crystal  space group  functional  shear modulus [GPa]  Young's modulus [GPa]
Er3InS6  Pnnm  r²SCAN  43  110
tetragonal SnBeAg2Te4  I-4, tetragonal  r²SCAN  18  47
tetragonal Zr2Hf2O  P4/mmm, tetragonal  r²SCAN  78  196
monoclinic Ta3Gd12SbO28  C2/m, monoclinic  r²SCAN  83  208